Simulation summary

1. Ti$_{3}$MoW$_{2}$Si$_{3}$ (I4mm): r2SCAN meta-GGA ρ$_{calc}$ 8.527 g cm⁻³, average nearest-neighbor distance 2.649 Å, lattice parameter a 3.241 Å, length of lattice vector c 25.63 Å, average Ti-site bond length (10 nearest neighbors) 2.815 Å